| Crystal | Symmetry | System | Functional | Remark | Result |
|---|---|---|---|---|---|
| clean monoclinic ZrO2(-111) slab | - | surface Zr atom (bonded to 6 O, and to N of the adsorbate; 1.3 Å below the adsorbate-free surface's top heavy atom) beside intact adsorbed pyridine, 0.75 nm⁻² coverage | PBEsol ΔSCF on r²SCAN+rVV10 geometries | its lab check passed, but had no case like this; less sure for a transition metal in a compound | zirconium 3d5/2 core-electron binding energy shift (ΔCEBE) from the same level in the substrate -0.03 eV |
| adsorbed H2O on Mo(110) (cyclopentadienyl precoverage 2.3 nm⁻²) | - | lateral cell area: 1.75 nm² | r²SCAN+rVV10//rev-vdW-DF2 | the same calculation in rev-vdW-DF2 missed its lab check on clean surfaces; the clean surface's cell may differ in width | weakening of adsorption relative to the clean surface (positive if weaker) 0.13 eV |
| clean (0001) surface of ruthenium | - | reaction HfCl4 → HfCl3* + Cl* at a full inhibitor layer of ethanol (bound by EtOH → C2H5O* + ½ H2; 5.7 per nm²), less one molecule per cell,, slab cell with a surface area of 1.57 nm² | r²SCAN+rVV10 | an unconfirmed saddle; the inhibitors move aside, over an unknown barrier | r‡(Hf–Cl) for the reacting atoms 3.17 Å; r‡(Hf–Ru) for the reacting atoms 2.59 Å; r‡(Cl–Ru) for the reacting atoms 3.28 Å |
| amorphous phase of Hf2Si2O5N2 | - | reaction Si-N + NH3 → Si-NH2 + H-N of one molecule with one Si-N bond, one representative scissile bond of 1.69 Å making angles of 120° and 151° at N, first shells: 2 O and 2 N around the attacked Si, 3 Si around the leaving N | r²SCAN+rVV10 | this method missed its lab check on reaction energies; a learned potential made the glass; other bonds change too; the search is unsure in glasses with a metal; the attacked bond doesn't fully break | reaction free energy (25 °C, 1 bar of each gas) 2.05 eV; reaction free energy (400 °C, 1 bar of each gas) 2.76 eV; reaction free energy (900 °C, 1 bar of each gas) 3.66 eV |
| Hf2Al3 | Fdd2 | - | rev-vdW-DF2 | - | formation enthalpy at 298 K including harmonic vibrational contributions -0.423 eV per atom |
| InGaZnO4 (amorphous) | - | O atom (bonded to 1 Ga and 3 Zn; 2.45 Å from the defect) at interstitial H (charge -1; as H on metal; nearest metals Zn at 1.7 Å, Zn at 1.8 Å, In at 2.2 Å, Zn at 2.5 Å and In at 3.2 Å) | r2SCAN meta-GGA | not checked against measurements; a learned potential made the glass; usually not the lowest form at this charge; without the cell's charged background, about 0.2 eV higher per unit of positive charge; with the core hole its sign may differ | initial-state ΔBE(O 1s) vs. the O mean in the defect-free film 0.40 eV; initial-state O 1s core-level binding energy shift relative to the same atom in the defect-free structure -0.20 eV |
| DB_In (back bonds to 2 P + 1 O) near the Al2O3/InP interface on the In-terminated (001) face of InP | - | 0.4 Å into the InP from interface 1, its upper cation-terminated (001) face against Al2O3 | HSE06 hybrid DFT | one site in one model; includes a wider rearrangement of the stack; this method failed its lab check on Si and SiC | +1/0 trap level above the InP valence band edge 1.32 eV; E_CBM(InP) − ε(+1/0) 0.01 eV; defect level (+1/0) above E_V of a-Al2O3 3.03 eV; (+1/0) charge transition level below the CBM of amorphous Al2O3 2.40 eV |
| wurtzite Al0.67Sc0.33N alloyed with Gd at 12.5% of the cation sites | - | zero stress, one Al26Sc16Gd6N48 special quasirandom structure (SQS) | r²SCAN+rVV10 | - | static dielectric constant perpendicular to c at fixed strain 10.59; static dielectric constant parallel to c at constant strain, ε_∥^S 14.91 |
| amorphous In-Ga-Zn oxide (In:Ga:Zn = 1:3:2) | - | In atom (neighbours O at 2.08, 2.10, 2.11, 2.16, 2.25 and 2.28 Å; nearest metal In at 3.08 Å), defect-free, quenched sample 3 | r²SCAN ΔSCF | not checked against measurements; a learned potential made the glass | ΔBE(In 3d) relative to the In mean in the defect-free film -0.51 eV |
| gas-phase dissociative electron attachment e⁻ + AlH2(NHMe) → AlH2 + NHMe⁻ | - | - | PBE0-D3(BJ)//ωB97X-D3(BJ) | not checked against measurements | 0 K thermochemical limit for the reaction 3.84 eV |
| (Zn, Ti)-codoped w-GaN with Zn on 12.5% and Ti on 12.5% of cation sites | - | zero stress, one Ga36Zn6Ti6N48 special quasirandom structure (SQS) | r2SCAN meta-GGA | not checked against measurements | piezoelectrically stiffened longitudinal sound velocity along the c axis 7.63 km s⁻¹ |
| t-phase HfO2 (space group P42/nmc) with 6.25 cation% Ce | - | ε_xx = ε_yy = -2% referred to the polar phase's (001) plane, this phase's own lowest-energy orientation, one SQS realization, Hf30Ce2O64 | r²SCAN+rVV10 | - | average Bader charge of Ce 2.42 e; average Bader charge of Hf 2.74 e; average Bader charge of O -1.36 e |
| amorphous In-Ga-Zn oxide (In:Ga:Zn = 1:3:6) | - | O atom (bonded to 3 Ga; 2.87 Å from the defect) at an O vacancy holding one H (charge +1; as H on metal; the missing O was bonded to 2 Ga and 2 Zn; nearest metals Ga at 1.8 Å, Ga at 2.3 Å, Zn at 2.3 Å, Zn at 2.5 Å and Zn at 3.2 Å) | r2SCAN meta-GGA | not checked against measurements; a learned potential made the glass; without the cell's charged background, about 0.2 eV higher per unit of positive charge; with the core hole its sign may differ | initial-state ΔBE(O 1s) vs. the O mean in the defect-free film 0.47 eV; initial-state O 1s core-level binding energy shift relative to the same atom in the defect-free structure -0.23 eV |
| free-standing (110)-oriented film of polar orthorhombic HfO2 (Pmn21, 5 cation layers thick) | - | indexing cell 3.4 Å × 5.1 Å × 3.8 Å, H2O uptake of 2 per 47 Å² per side | one-shot HSE06 on r²SCAN+rVV10 orbitals and geometries | not checked against measurements; sensitive to the arrangement of H; the k-mesh can miss a band edge | electron affinity E_ea of the termination with the higher vacuum energy, using the bulk conduction band edge 2.09 eV; electron affinity χ of the lower-E_vac face, referenced to the bulk conduction band minimum 2.06 eV |
| gas-phase dissociative electron attachment e⁻ + AuMe3(PMe3) → AuMe2(PMe3)⁻ (as loosely held pieces) + CH3 | - | - | r²SCAN-D4//ωB97X-D3(BJ) | not checked against measurements | 0 K thermochemical limit for the reaction 0.54 eV |
| bare W(110) | - | reaction Hf(NMe2)4 → C8H23HfN4* + H* (by C-H scission; Hf(NMe2)4 = tetrakis(dimethylamido)hafnium) at a full inhibitor layer of acetic acid (bound by AcOH → C2H3O2* + ½ H2; 7.4 per nm²), 1.48 nm² cell, gas at 10 Pa | transition-state theory on optB88-vdW//r²SCAN+rVV10 | not checked against measurements; assumes that the H is carried off; the inhibitors move aside, over an unknown barrier; with estimated vibrations | log10 of the net turnover frequency in s⁻¹ at 150 °C, neglecting competing reactions -30.3; log10 of the net turnover frequency in s⁻¹ at 250 °C, neglecting competing reactions -25.8; log10 of the net turnover frequency in s⁻¹ at 350 °C, neglecting competing reactions -22.7 |